Simulation summary

At the r2SCAN on r2SCAN+rVV10 geometries level, a surface Zn atom (bonded to 3 O, and to O of the adsorbate; 1.2 Å below the adsorbate-free surface's top heavy atom) beside the adsorbed product of the step O-Sn(NMe2)3* + H2O → O-Sn(NMe2)2(OH)* + HNMe2 (earlier: Sn(NMe2)4 binds at O-H and loses NMe2 as HNMe2) on hydroxylated wurtzite ZnO(0001) (5.6 bridging OH/nm²) (surface coverage 0.92 nm⁻²) (remark: the slab has an unscreened polarization field; the product may have lower forms) shows a Bader charge of Zn (ground state) of 1.31 e and a Bader charge of Zn (with the core hole, counting its charge) of 1.89 e.
According to r²SCAN, Zn_i in NbC (#225) has a Bader charge of Zn of 0.49 e, a magnetic moment of Zn of 0 μB, a relaxation volume of 17.3 Å³, a shortest Zn-C distance of 1.98 Å and a shortest Zn-Nb distance of 2.33 Å.
At the r²SCAN level, Zn on N's site in Ta2N (P-31m) (the lowest of the inequivalent sites) shows a Bader charge of Zn of -1.35 e, a magnetic moment of Zn of 0 μB, a relaxation volume of 14.6 Å³ and a shortest Zn-Ta distance of 2.39 Å.
At the r2SCAN on r2SCAN+rVV10 geometries level, a Zn atom (in C2H5Zn; bonded to C, and to 2 Cl of the surface) of reacted ZnEt2 (split into C2H5ClZn (with Cl from the slab, on Cl) and C2H5 (on Ge)) on Si0.5Ge0.5(100)-(2×1), with one Cl on each dimer atom (coverage 0.82 per nm²) (remark: one random arrangement of the alloy; other products may be lower) shows a Bader charge of Zn (ground state) of 0.92 e, a Bader charge of Zn (with the core hole, counting its charge) of 1.44 e and an adsorbate's gain of Bader electrons with the core hole (which overstates the charge transfer) of 0.28.